First-principles data

beta-MnO2 | derived from harmonic phonons (r²SCAN+U, with PBEsol+U's Born charges) | harmonic heat capacity per volume at 298 K by r2SCAN+U 3.07 MJ/(m³·K)
Li2CrO3 [C2/m, #12] | derived from harmonic phonons (r²SCAN+U, with PBEsol+U's Born charges) | harmonic heat capacity per volume at 298 K by r2SCAN+U 3.61 MJ/(m³·K)
Li3UF6 [Cmcm] | derived from harmonic phonons (r²SCAN+U, with PBEsol+U's Born charges) | harmonic heat capacity per volume at 298 K by r2SCAN+U 3.28 MJ/(m³·K)